Q: What does DFT (PBEsol) give for Cd3Te3O10 [P21, no. 4]?
A: The mass per unit volume is 6.252 g/cm³, the mean nearest-neighbour distance is 1.953 Å, the unit-cell parameter a is 8.438 Å, the lattice constant b is 5.443 Å, the c-axis length is 10.84 Å and the angle β between the conventional lattice vectors a and c is 110.2 degrees.